K3TaSe4 in No. 62
functional: r2SCAN+rVV10
mean atomic volume: 31.9 Å³/atom

Ga2Te3 in No. 44
functional: r2SCAN+rVV10
mean atomic volume: 31.3 Å³/atom

Ag2GeTeS2 in No. 44
functional: r²SCAN
mean atomic volume: 25.3 Å³/atom

Sb2O2(SO3) in No. 39
functional: r2SCAN+rVV10
mean atomic volume: 14.7 Å³/atom